Computed values

Sn6TeS8 [Cm] by r2SCAN+rVV10 => average nearest-neighbor distance around Te (CN = 3) 2.906 Å, average nearest-neighbor distance around S (CN = 3) 2.679 Å
CsKCdSn [Amm2], neutral Cd_Sn (site 2 of 2), simulation box of 32 atoms by DFT-r2SCAN => average outward breathing displacement of the defect's nearest neighbours -0.020 Å, largest displacement of a host atom 0.345 Å